Crystal  Space group  Method  Remark  ΔH$_{mix}$ from the I41/amd end members Sn and Si [meV atom⁻¹]
SnSi$_{2}$  I4$_{1}$/amd, no. 141  GFN1-xTB (tight binding)  doubtful: it relaxed to a cell whose proportions differ from the given one's by over 8%  -128.1